compound; symmetry; functional; remark; formation energy per atom [eV atom⁻¹]
In5Ga3Se5S3; #156; r2SCAN+D3(BJ); -; -0.7
Ge3Si; #122; DFT-LDA; doubtful: it includes the strain energy of another functional's geometry; 0.0